Calculated properties

r2SCAN predicts that the N_O defect (6-fold site) in tetragonal ordered SrZr0.5Ti0.5O3 [I4/m, No. 87] (4.17% N substitution) has a M_tot per cell of 1.001 μ_B and a max. atomic spin moment ms of 0.494 μ_B. PBE gives the (100) face of tetragonal gallium bismide (GaBi) [P4/nmm, No. 129] (11.7 Å slab) an average DOS within approximately ±0.2 eV of the Fermi level of 0.460 states/eV per atom. PBE+D3(BJ) gives the (11-20) face of hexagonal Ge3C [P-6m2, No. 187] (3.6 Å slab) (remark: doubtful: it includes the strain energy of another functional's geometry) a surface formation energy of 0.43 J/m2. PET-OMat-S (machine-learned potential) predicts that the (100) face of orthorhombic ordered Mg0.5Zn0.5 [Pmmn, No. 59] (9.3 Å slab) has a surface formation energy of 0.61 J/m2. LDA predicts that the In_Pd defect (next to 6 Pd and 6 Pt) in monoclinic intermetallic Pt5Pd3 [P2/m, No. 10] (16.7% In substitution) (remark: doubtful) has an average DOS within approximately ±0.4 eV of the Fermi level of 1.225 states/eV per atom. r2SCAN predicts that F substituting for N (next to 2 Hf and 4 Zr) in HfZrN2 [P4/mmm] (under +1% of biaxial strain in the (001) plane, 1 in 16) (remark: doubtful: it includes the strain energy of another functional's geometry) has a substitution energy of 0.59 eV. BLYP predicts that the (100) face of orthorhombic hafnium germanate (HfGeO4) [Cmmm, No. 65] (9.9 Å slab) has an ionization energy of 7.54 eV. PBE predicts that the (110) face of tetragonal ordered Sc0.5In0.5N [P4/mmm, No. 123] (9.1 Å slab) has an ionization energy of 3.79 eV. PBEsol gives C substituting for N (next to 1 Ge and 2 Si) in Ge3Si3N8 [R3] (6.25% C) a M_tot per cell of 1 μ_B and a max. atomic spin moment ms of 0.341 μ_B. PET-OMAD-S (machine-learned potential) gives rhombohedral ordered Cd0.2Hg0.2Zn0.6S [R3m, No. 160] a lowest optical-branch frequency at the BZ center (negative for an imaginary mode) of 27.19 cm⁻¹. PW91 predicts that the (11-20) surface of BeZn2S2Se [P3m1] (7.5 Å film) has a calculated direct band gap of 2.645 eV. PBEsol predicts that a neutral Sc vacancy (site 2 of 2) in YSc2AlN4 [R3m] (32-atom cell) (remark: doubtful: the moment doesn't fit the electron count, so bands are partly filled on this k-mesh) has a M_tot per cell of 1.153 μ_B and a max. atomic spin moment ms of 0.134 μ_B. PBEsol gives the (110) face of Heusler Ru2FeSn (6.5 Å slab) a vacuum work function of 4.66 eV. r2SCAN+SOC gives the Vac_Nb^{×} defect (site 2 of 2) in hexagonal ordered Ta0.4Nb0.6N [P-6m2, No. 187] (40-atom supercell, elemental reference states) (remark: doubtful: it includes the strain energy of another functional's geometry) an E_f of 3.97 eV. HSE06 gives tetragonal ordered MgSn0.5Si0.5N2 [I-4, No. 82] a calculated direct band gap of 3.713 eV. WC predicts that the Ge_Si defect (site 2 of 4) in monoclinic titanium platinum silicide (TiPt3Si4) [Pm, No. 6] (1 in every 16 substituted) (remark: doubtful: it includes the strain energy of another functional's geometry) has a substitution energy of 0.35 eV.